GGA-PBEsol gives tetragonal titanium vanadium nitride TiV2N3 (I4/mmm) (at the lattice parameters of TiNb2N3) a density of states within about 0.2 eV of the Fermi energy of 0.829 states/eV per atom. GGA-PBEsol predicts that AlB2-type B2V (-1.6% [1-100] uniaxial strain) has a density of states within about 0.2 eV of the Fermi energy of 0.393 states/eV per atom, an average vF of 5.046 10⁵ m/s, a strain energy per atom of 4.048 meV atom⁻¹ and a σ_uniaxial (tensile > 0) of -10.81 GPa. r²SCAN predicts that orthorhombic tantalum titanium silicide TaTiSi4 (Amm2) (at the lattice parameters of ZrTiSi4) has a density of states within about 0.2 eV of the Fermi energy of 0.438 states/eV per atom. revTPSS predicts that trigonal C2NNbW2 (P3m1) has a density of states within about 0.2 eV of the Fermi energy of 0.202 states/eV per atom. GGA-PBEsol gives tetragonal potassium sodium lead nitride KNaPbN2 (P-4m2) (remark: doubtful) a density of states within about 0.2 eV of the Fermi energy of 0.146 states/eV per atom. LDA predicts that orthorhombic iridium molybdenum oxide IrMoO5 (Amm2) (ε_biax = +2.4% in the (001) plane, all other strains zero) has a density of states within about 0.2 eV of the Fermi energy of 0.304 states/eV per atom, a strain energy per atom of 27.94 meV atom⁻¹ and an average in-plane normal stress (+ tensile, − compressive) of 13.63 GPa. GGA-PBEsol gives δ-WN (P-6m2) a density of states within about 0.2 eV of the Fermi energy of 0.503 states/eV per atom, an average vF of 7.188 10⁵ m/s and a total-energy difference E − E_P63mc of 110.4 meV atom⁻¹. LDA predicts that 1T-PtSe2 (P-3m1) (-2% uniaxial strain along [0001]) has a density of states within about 0.2 eV of the Fermi energy of 0.242 states/eV per atom, an average vF of 5.124 10⁵ m/s, a strain energy per atom of 1.548 meV atom⁻¹ and a σ_uniaxial (tensile > 0) of -1.209 GPa.